Calculated properties

With GFN1-xTB (tight binding), we obtain for CGeSi14 [P-4m2] an elastic tensor component C44 of 61.14 GPa, a Hill-averaged Poisson ratio of 0.279, a Vickers hardness (empirical model) of 7.234 GPa, a longitudinal wave velocity of the polycrystalline aggregate of 8.032 km s⁻¹, a transverse acoustic velocity v_T in polycrystalline form of 4.444 km s⁻¹ and an elastic-constant Debye temperature T_D of 539.1 K.
With MACE-MPA-0 (machine-learned potential), we obtain for tetragonal Ag1 Nb2 Ru1 [P4/mmm] an elastic tensor component C44 of 67.68 GPa, a Hill-averaged Poisson ratio of 0.331, a longitudinal wave velocity of the polycrystalline aggregate of 4.776 km s⁻¹, a transverse acoustic velocity v_T in polycrystalline form of 2.400 km s⁻¹ and an elastic-constant Debye temperature T_D of 311.4 K.
Calculations on beta-SiC with r²SCAN yield an elastic tensor component C44 of 263.2 GPa, a Hill-averaged Poisson ratio of 0.154, a Vickers hardness (empirical model) of 30.89 GPa, a longitudinal wave velocity of the polycrystalline aggregate of 12.45 km s⁻¹, a transverse acoustic velocity v_T in polycrystalline form of 7.965 km s⁻¹ and an elastic-constant Debye temperature T_D of 1196 K. As measured, it has a C44 of 256 GPa (cubic), a Poisson's ratio of 0.17 (3C, 298 K, isotropic aggregate average from single-crystal elastic constants), a microindentation hardness of 24.52 GPa (β, cubic), a longitudinal speed of sound of 11.2 km/s (cubic) and a Debye temperature of 1200 K (3C, 300 K). As measured, SiC (phase not stated) has a transverse speed of sound of 7.27 km/s.
With MACE-MPA-0 (machine-learned potential), we obtain for rhombohedral Co1 Mo1 Si4 [R3̄m] an elastic tensor component C44 of 119.9 GPa, a Hill-averaged Poisson ratio of 0.277, a longitudinal wave velocity of the polycrystalline aggregate of 6.817 km s⁻¹, a transverse acoustic velocity v_T in polycrystalline form of 3.786 km s⁻¹ and an elastic-constant Debye temperature T_D of 520.3 K.
Calculations on trigonal Ga2 In2 P1 Sb3 [P3m1] with PET-OMAD-S (machine-learned potential) yield an elastic tensor component C44 of 21.38 GPa.
With PET-OMat-S (machine-learned potential), we obtain for chalcopyrite LiAlTe₂ an elastic tensor component C44 of 19.94 GPa, a Hill-averaged Poisson ratio of 0.294, a longitudinal wave velocity of the polycrystalline aggregate of 3.421 km s⁻¹, a transverse acoustic velocity v_T in polycrystalline form of 1.848 km s⁻¹ and an elastic-constant Debye temperature T_D of 196.2 K.
With PET-OMat-S (machine-learned potential), we obtain for ZrMoN2 [R-3m] an elastic tensor component C44 of 184.7 GPa.
With PET-OMat-S (machine-learned potential), we obtain for tetragonal Al3 Bi1 Sb2 [I4̄m2] an elastic tensor component C44 of 34.16 GPa.